First-principles data

Calculations on V2FeH6 (I4/mmm) with r²SCAN yield a volume of 6 Å³ per atom. With r2SCAN+rVV10, we obtain for Au5SbS4 (P21) a volume of 23 Å³ per atom. Calculations on a (010)-oriented Nb4As3 surface (Cmcm) with r²SCAN yield a work function of 4.2 eV. Calculations on the (0001) surface of Zn6FeGaO9 (P63/mmc) with r2SCAN+U yield an ionization energy of 5.4 eV. With r²SCAN, we obtain for CuIn3Si2 (C2/m) a formation energy of 0.0 eV per atom. Calculations on Nb6Mn6BeSi3As2 (P321) with r2SCAN+DMFT at 600 K with a fixed double counting yield a magnetic ions' share of the states at the poorer edge of the gap by DMFT, taken as 0 if there is no gap or a wide band sets it of 0.00 %. Calculations on ferric oxide (I212121) with HSE yield a density of 4.87 g/cm³ and an energy above competing phases of 27 meV/atom. Experimentally, Fe2O3 (trigonal, R-3c) has a density of 5.24 g/cm³ (293 K). Calculations on Y6Ni2Ag (Immm) with r²SCAN yield a shear modulus of 20 GPa and a Young's modulus of 53 GPa. With r²SCAN, we obtain for Cr4Si3 (P2) a density of 5.61 g/cm³, an energy above competing phases of 45 meV/atom, a cohesive energy of 4.17 eV/atom and a states at Fermi level of 0.49 per eV per atom. With r²SCAN, we obtain for Cu5ScO4 (Pc) a density of 6.16 g/cm³, an energy above competing phases of 66 meV/atom and a states at Fermi level of 0.15 per eV per atom. Calculations on Sn2MoO7 (P21/c) with r2SCAN+rVV10 yield a volume of 12 Å³ per atom. With r²SCAN, we obtain for Ba5C2F2 (Cm) a density of 3.96 g/cm³, a cohesive energy of 4.40 eV/atom and a states at Fermi level of 0.44 per eV per atom. With r²SCAN, we obtain for a (001)-oriented Mn3Co surface (P4/mmm) a surface energy of 1.9 J/m². Calculations on Y3CoFe3O10 (C2/m) with r²SCAN yield a largest atomic moment of 3.71 μB, a magnetisation of 0.00 T and a lead of parallel spins over the best other order of -150 meV per magnetic atom. With r2SCAN+rVV10, we obtain for In2SiTe5 (C2221) a formation energy of -0.3 eV per atom. Calculations on Li3NbO3 (Pmn21) with r²SCAN yield a density of 4.12 g/cm³, an energy above competing phases of 71 meV/atom and a cohesive energy of 5.08 eV/atom. Calculations on BaPd3Si5 (Pmmn) with r²SCAN yield a magnetic moment of 0.0 μB per atom. With r2SCAN+rVV10, we obtain for TiWO5 (P212121) a theoretical least direct gap of 2.64 eV. With r2SCAN+rVV10, we obtain for ScWAs3 (Pbcm) a volume of 18 Å³ per atom. With r2SCAN+U, we obtain for LiMn2O3 (P-1) a bulk modulus of 137 GPa. With r²SCAN, we obtain for ordered Be3As0.5P1.5 (P-3m1) a theoretical band gap of 1.2 eV. With r2SCAN+U, we obtain for Y3NiO6 (P21/c) a volume of 13 Å³ per atom. Calculations on MgAlBO4 (Pnma) with DD-r2SCANH yield an excess of the least direct gap over the band gap by DD-r2SCANH of 0.07 eV. Calculations on Lu2MgHfO6 (P21/c) with r2SCANh yield a magnetic moment of 0.0 μB per atom.